DFT results

When a (112̄0)-oriented ordered In₀.₅Ga₀.₅N surface (space group P3m1) (8.4 Å thick layer) is calculated with PET-OMat-S (machine-learned potential), the surface energy is 1.2 J/m2.